| crystal | space group | functional | N(E) within ~0.4 eV of E_F [states/eV per atom] | G_H [GPa] | VRH-averaged elastic modulus E [GPa] | C11 [GPa] | C12 [GPa] | C44 [GPa] | measured |
|---|---|---|---|---|---|---|---|---|---|
| cubic Mn | Fm-3m | LDA | 1.419 | 149.2 | 389.4 | 464.0 | 268.3 | 197.9 | Mn (I-43m): Young's modulus 200 GPa (293 K); Mn (α, complex cubic, I-43m): shear modulus 77.6 GPa |